{"compound": "clean Si(001)-(2×1) surface", "system": "reaction P(SiH3)3(g) → P(SiH3)2* + SiH3* (dissociative adsorption; the two halves go to the two atoms of one dimer) at whichever two nearby dimer atoms give the lowest path (bare Si and bare Si), 2.36 nm² surface cell", "method": "r²SCAN+rVV10", "remark": "not checked against measurements", "adsorption energy prior to reaction, negative for binding [eV]": -1.72, "overall reaction energy, from the separated reactants to the product [eV]": -2.64, "energy of reaction from isolated reactants to product, at the best site identified [eV]": -2.82}
{"compound": "gaseous ZnH(NEt2)", "system": "name: (diethylamido)hydridozinc", "method": "binary-encounter-Bethe (BEB) theory on Hartree-Fock orbitals with an ωB97M-V threshold", "remark": "not checked against measurements", "total ionisation cross section σ_ion for 8 eV electrons [Å²]": 0.0896, "total ionisation cross section σ_ion for 10 eV electrons [Å²]": 0.523, "total ionisation cross section σ_ion for 12 eV electrons [Å²]": 0.994, "total ionisation cross section σ_ion for 15 eV electrons [Å²]": 2.38, "total ionisation cross section σ_ion for 20 eV electrons [Å²]": 5.69, "total ionisation cross section σ_ion for 30 eV electrons [Å²]": 10.7}
{"compound": "wurtzite Al0.67Sc0.33N with Si on 12.5% of the cation sites and compensating vacancies on 4.17% of the cation sites", "system": "stress-free, one quasi-random Al24Sc16Si6N48 cell", "method": "DFT (PBEsol)", "remark": "the same calculation in r2SCAN+rVV10 missed its lab check", "electronic dielectric constant in the basal plane": 5.46, "high-frequency dielectric constant parallel to the c axis": 5.69}
{"compound": "rutile TiO2/GeO2 (110) superlattice", "system": "period of 1 + 3 cation planes, relaxed to zero stress", "method": "HSE06 on r²SCAN+rVV10 geometries", "remark": "not checked against measurements", "total energy referenced to 0.25 rutile-phase TiO2 plus 0.75 rutile-phase GeO2 [meV per formula unit]": 27.5}
{"compound": "β-Si3N4", "space_group": "P63/m", "system": "Re substitutional on Si, most stable geometry for each charge state", "method": "r2SCAN meta-GGA", "remark": "the supercell may bias an open shell's anisotropy; not checked against measurements", "lowest principal elastic dipole moment at charge +1 and EF = Ev (positive sign: defect expands the lattice) [eV]": 5.4, "elastic dipole P_mid (intermediate eigenvalue, positive for outward expansion of the crystal), charge +1, EF = VBM [eV]": 14.9, "largest elastic dipole eigenvalue at charge +1, Fermi energy at the valence-band maximum (positive if the lattice expands) [eV]": 15.4}
{"compound": "(0001) surface of fluorinated α-Al2O3, 10.2 F atoms/nm²", "system": "reaction Al(OCH3)* + F* + CH3OH(g) → Al(OCH3)2* + HF(g) at a top Al atom (originally bonded to 3 F and 3 O), rebuilt surface geometry, in-plane cell area 1.37 nm²", "method": "rev-vdW-DF2//r²SCAN+rVV10", "remark": "not checked against measurements; the starting site has a lower form; the surface has many rebuilt forms, and lower ones may exist", "reaction energy of the ligand uptake step [eV]": -0.15}
{"compound": "gaseous HfCl3(OMe)⁻", "system": "doublet, anion of: trichloro(methoxo)hafnium", "method": "ωB97X-D3(BJ)", "net Hirshfeld charge on the Hf atom [e]": 0.39, "per-atom Cl Hirshfeld charge [e]": -0.35, "sum of Hirshfeld atomic charges over the OCH3 ligand [e]": -0.31, "Hirshfeld spin on Hf": 0.86, "Hirshfeld atomic spin population of each Cl": 0.03, "Hirshfeld spin population of the methoxide ligand": 0.03}
{"compound": "the gas-phase dissociation GaMe(AsH3)⁺ → Ga(AsH3)⁺ + CH3", "method": "ωB97M-V//ωB97X-D3(BJ)", "remark": "not checked against measurements", "E_diss at 0 K [eV]": 0.90}
{"compound": "gaseous C2HF", "system": "name: fluoroacetylene", "method": "CCSD(T)//ωB97X-D3(BJ)", "remark": "not checked against measurements; the ion is at best metastable", "first VDE of the corresponding monoanion [eV]": 1.02}
{"compound": "CH3C* → CH2C* + H* on Pt(111)", "method": "harmonic transition-state theory on optB88-vdW//rev-vdW-DF2", "remark": "the same calculation in rev-vdW-DF2 missed its lab check on barriers", "log10 of the rate constant of the forward reaction in s⁻¹ at 200 °C": 0.9, "log10 of the rate constant of the forward reaction in s⁻¹ at 300 °C": 3.0, "log10 of the rate constant of the forward reaction in s⁻¹ at 400 °C": 4.5, "log10 of the reverse rate coefficient in s⁻¹ per surface site at 300 °C, for unit coverages of the reacting species": 6.3}
{"compound": "two-atom system of uncharged F and Xe in free space", "system": "lowest electronic state found, relative to the separated-atom limit", "method": "scalar-relativistic MP2", "remark": "not checked against measurements", "interatomic potential at 1.8 Å [eV]": 1.082, "interatomic potential at 2 Å [eV]": 0.147, "interatomic potential at 2.2 Å [eV]": 0.102}
{"compound": "ZrN", "space_group": "Fm-3m", "system": "freestanding 0.4-nm-thick (111)-oriented thin film, conduction along [10-1] at 300 K, 3 layers of atoms, each face ending in zirconium", "method": "r2SCAN meta-GGA", "remark": "not checked against measurements; magnetic here, unlike the bulk, perhaps spuriously", "width-normalised Sharvin conductance GSh/W [G₀/nm]": 5.44, "G_ballistic/A [×10¹⁵ S/m²]": 1.06, "conductance per unit cross section relative to bulk in the ballistic limit": 0.941, "fraction of bulk conductivity at the same constant scattering time": 0.501, "relative contribution of the majority spin channel to the total ballistic conductance [%]": 31}